First-principles data

Crystal  Space group  System  Method  Remark  Result
rutile IrO2 (110)/hexagonal Sm (0001) junction  -  -  r2SCAN+rVV10  -  work of separation 5.87 J/m²; shortest distance across 2.19 Å; contact potential 2.68 eV
tetragonal Sn (100)/cubic ZnSe (110) junction  -  -  r2SCAN+rVV10  this method failed a lab check: work of separation  work of separation 0.408 J/m²
bcc K (110)/hexagonal NiSb (10-10) junction  -  -  r2SCAN+rVV10  -  work of separation 1.23 J/m²; shortest distance across 3.20 Å; contact potential -2.33 eV
rock-salt LiF (100)/olivine-type Ca2GeO4 (100) junction  -  -  r2SCAN+rVV10  -  work of separation 0.673 J/m²; shortest distance across 1.90 Å; interface dipole 0.828 eV
P63mc PbI2(0001) [4H polytype] on P63/m LaBr3(10-10)  -  -  r2SCAN+rVV10  -  work of separation 0.158 J/m²; shortest distance across 3.78 Å; interface dipole -0.184 eV
In0.8125Al0.125Ga0.0625As/AlSb interface on In0.875Al0.125As(001)  -  -  HSE06+SOC  -  electron barrier from the first layer into the second 1.12 eV; hole barrier from the first layer into the second -0.350 eV; calculated first layer's gap 0.559 eV; calculated second layer's gap 1.33 eV
β-Al0.25In0.5Ga1.25O3/β-In0.25Al0.75GaO3 interface on β-Al0.5In0.5GaO3(−201)  -  -  a dielectric-dependent hybrid+SOC  -  electron barrier from the first layer into the second 0.391 eV; calculated first layer's gap 4.60 eV; calculated second layer's gap 5.23 eV
cubic Li2Se (110)/tetragonal Bi2O2Se (103) junction  -  -  r2SCAN+rVV10  -  work of separation 0.899 J/m²; shortest distance across 1.87 Å; interface dipole -0.0632 eV
Pm-3m MgAg(110) on P63mc GaN(11-20)  -  -  r2SCAN+rVV10 with HSE06 band edges  this method failed a lab check: a barrier's change between two metals on one substrate  electron barrier 1.64 eV; hole barrier 1.56 eV
Cmc21 BaMgF4(010) on Cmc21 Sr2Nb2O7(010)  -  -  r2SCAN+rVV10  -  work of separation 1.06 J/m²; shortest distance across 2.49 Å; interface dipole -0.127 eV
monoclinic Ga2O3 (100)/tetragonal AlInP2 (100) [zincblende (110)] junction  -  -  r2SCAN+rVV10  -  work of separation 0.756 J/m²; shortest distance across 1.84 Å; interface dipole -0.606 eV
In2ZnMgN2S2  Pca21  carriers: electrons  hybrid DFT (HSE06)  -  least vertical distance from the electrons' band to the next, near its edge, in HSE06, up to 5 eV 1.94 eV
rock-salt NaI (110)/tetragonal GeO2 (110) junction, fit 2  -  -  r2SCAN+rVV10  -  work of separation 0.848 J/m²; shortest distance across 2.18 Å; interface dipole -1.26 eV
Hf4Ta2AlC5  P-62m  -  DFT (r2SCAN)  -  density 12.23 g/cm³; energy above competing phases 4 meV/atom; cohesive energy 7.84 eV/atom; states at Fermi level 0.19 per eV per atom
cubic NaCl (100)/defect chalcopyrite ZnAl2Se4 (001) junction, fit 2  -  -  r2SCAN+rVV10  -  work of separation 0.235 J/m²; shortest distance across 2.34 Å; interface dipole -3.30 eV
Pb0.5Ca0.5TiO3/NaSb0.75Ta0.25O3 interface on LaAlO3(001)  -  -  a dielectric-dependent hybrid+SOC  -  hole barrier from the first layer into the second 2.55 eV; calculated first layer's gap 2.05 eV; calculated second layer's gap 4.98 eV